Simulation summary

At the rev-vdW-DF2 level, CH₃N(C)CH₃* → CH₃N(C)CH₂* + H* on Al/Co-terminated CoAl(110) (remark: this method missed its lab check) shows a reaction barrier measured from the adsorbed reactant of 1.37 eV.
According to RPBE//rev-vdW-DF2, the elementary step SiF₃N(CH₃)₂* → SiF₂N(CH₃)₂* + F* on Si-terminated MoSi₂(101̄1) (hexagonal phase) (remark: the reactant is unbound in this method, so this means little) has a reaction barrier measured from the adsorbed reactant of 1.47 eV.
According to rev-vdW-DF2, cleavage of oxygen from surface-bound CH₂C(CH)O, with CH₂CCH and O both staying adsorbed, on NiSi₂(111) terminated by silicon (remark: this method missed its lab check) has a reaction barrier measured from the adsorbed reactant of 1.19 eV.
At the optB88-vdW//rev-vdW-DF2 level, cyclo[CH(SiH)CHCHCHCH]* ⟶ (Cp)* + SiH* on CoSi₂(111) with Si termination (remark: the same calculation in rev-vdW-DF2 missed its lab check; the barrier may be too low, as DFT didn't follow the whole path) shows a reaction barrier measured from the adsorbed reactant of 1.06 eV.
According to r²SCAN+rVV10//rev-vdW-DF2, H loss from cyclo[C(CH₂CH₃)CH₂CH₂CH₂CH₂]* to the surface, giving cyclo[C(CH₂CH₃)CH₂CH₂CH₂CH]* + H*, on Rh(211) (remark: the same calculation in rev-vdW-DF2 missed its lab check; the slab's lower magnetic state isn't used) has a reaction barrier measured from the adsorbed reactant of 0.05 eV.
According to RPBE//rev-vdW-DF2, surface decomposition of SiFI* to SiF* + I* on the Si termination of TiSi₂(111) in the C54 phase (remark: the saddle has no imaginary mode on a rigid slab) has a reaction barrier measured from the adsorbed reactant of 0.55 eV.
According to optB88-vdW//rev-vdW-DF2, the reaction cyclo[CH2CH2CH2CH2CH]* → cyclo[CH2CH2CH2CHCH]* + H* on Si-terminated IrSi(011) (axes b < a < c) (remark: the same calculation in rev-vdW-DF2 missed its lab check) has a reaction barrier measured from the adsorbed reactant of 1.05 eV.
According to r²SCAN+rVV10//rev-vdW-DF2, CH₂N* dissociation to HCN* + H* at the (111) surface of molybdenum (remark: the same calculation in rev-vdW-DF2 missed its lab check) has a reaction barrier measured from the adsorbed reactant of 0.47 eV.
According to RPBE//rev-vdW-DF2, the reaction HCHO* → CH2* + O* on Sc/Si-terminated ScSi(010) (axes c < a < b) has a reaction barrier measured from the adsorbed reactant of 1.26 eV and a saddle-point energy with respect to the gaseous reactant of -0.36 eV.
According to r²SCAN+rVV10//rev-vdW-DF2, cleavage of hydrogen from surface-bound CH₃CH, with CH₃C and H both staying adsorbed, on Mo₅Si₃(110) terminated by silicon (remark: the same calculation in rev-vdW-DF2 missed its lab check) has a reaction barrier measured from the adsorbed reactant of 0.58 eV.
At the optB88-vdW//rev-vdW-DF2 level, cleavage of iodine from surface-bound CH₃I, with CH₃ and I both staying adsorbed, on Al₃Ti(110) terminated by aluminum (remark: the same calculation in rev-vdW-DF2 missed its lab check) shows a reaction barrier measured from the adsorbed reactant of 0.51 eV and a saddle-point energy with respect to the gaseous reactant of 0.04 eV.
According to r²SCAN+rVV10//rev-vdW-DF2, the elementary step Ru(C₆H₆)* → Ru* + C₆H₆* on the Al-terminated RuAl(100) slab (remark: the same calculation in rev-vdW-DF2 missed its lab check; only an estimate, as no saddle converged) has a reaction barrier measured from the adsorbed reactant of 2.41 eV.